Computed values

aluminium nitride (AlN), O_N-C_N associate, charge +1, spin 1/2, about C1 symmetry, nucleus: Al with 3 N at 1.87 to 1.91 Å and 1 C at 1.95 Å, 1.95 Å from the atom with the most spin by r²SCAN on HSE06 geometries (remark: the isotropic part lacks core polarization) -> isotropic ²⁷Al HFCC -2.08 MHz, ²⁷Al anisotropic hyperfine constant b (A∥ = a + 2b) 6.88 MHz